| crystal | case | method | d_min(Ti_molecule–Ru_surface) [Å] | d_min(I_molecule–Ru_surface) [Å] | largest Ti-I bond stretch on adsorption [%] | adsorbate net charge from Bader analysis [e] |
|---|---|---|---|---|---|---|
| clean Ru(0001) | TiI4 adsorbed, 1.01 nm² cell | r2SCAN+rVV10 | 2.51 | 2.69 | 16 | 0.15 |